Ge1 Ru3 in Fm-3m by PBEsol+DMFT => long-time d-shell moment in the paramagnet (maximum over sites) 0.724 μ_B, maximum instantaneous local moment of a d shell 1.683 μ_B, effective mass enhancement 1.565
Co4 Ga1 Ru3 in P4/mmm, on the lattice of Fe3Co4Ga by PBEsol+DMFT => long-time d-shell moment in the paramagnet (maximum over sites) 0.709 μ_B, maximum instantaneous local moment of a d shell 1.565 μ_B, effective mass enhancement 1.979
Cd1 Mn3 Se2 Te2 in R3m, at 2 GPa by PBEsol+DMFT (remark: not the ground state) => long-time d-shell moment in the paramagnet (maximum over sites) 4.413 μ_B, maximum instantaneous local moment of a d shell 4.462 μ_B
Fe3 Pd5 in P4/mmm, -1.6% uniaxial strain along [100] by PBEsol+DMFT => long-time d-shell moment in the paramagnet (maximum over sites) 2.829 μ_B, maximum instantaneous local moment of a d shell 2.977 μ_B
Cd1 Mn2 S1 Se2 in Imm2, on the lattice of CdZn2SSe2 by PBEsol+DMFT => long-time d-shell moment in the paramagnet (maximum over sites) 4.763 μ_B, maximum instantaneous local moment of a d shell 4.787 μ_B
Ni5 Pt4 in I4/mmm, +1.6% biaxial strain in the (001) plane, other dimensions held by PBEsol+DMFT => long-time d-shell moment in the paramagnet (maximum over sites) 0.394 μ_B, maximum instantaneous local moment of a d shell 1.067 μ_B, effective mass enhancement 1.821
Ge2 Ni1 in I4/mmm by PBEsol+DMFT => long-time d-shell moment in the paramagnet (maximum over sites) 0.087 μ_B, maximum instantaneous local moment of a d shell 0.995 μ_B, effective mass enhancement 1.242
Hf1 Ni7 in P-6m2, +3.6% shear strain between [1-100] and [0001] by PBEsol+DMFT => long-time d-shell moment in the paramagnet (maximum over sites) 0.280 μ_B, maximum instantaneous local moment of a d shell 1.048 μ_B, effective mass enhancement 1.789
In1 O4 V1 in Cmcm by PBEsol+DMFT => long-time d-shell moment in the paramagnet (maximum over sites) 0.028 μ_B, maximum instantaneous local moment of a d shell 1.476 μ_B
In1 Mn2 Ta1 in P4/mmm by PBEsol+DMFT => long-time d-shell moment in the paramagnet (maximum over sites) 1.295 μ_B, maximum instantaneous local moment of a d shell 2.294 μ_B, effective mass enhancement 2.716
Ag1 Co2 Cu2 Ni1 in Amm2 by PBEsol+DMFT => long-time d-shell moment in the paramagnet (maximum over sites) 1.453 μ_B, maximum instantaneous local moment of a d shell 1.780 μ_B, effective mass enhancement 5.183
Ag2Co3 in I4/mmm by PBEsol+DMFT => long-time d-shell moment in the paramagnet (maximum over sites) 1.193 μ_B, maximum instantaneous local moment of a d shell 1.723 μ_B, effective mass enhancement 3.529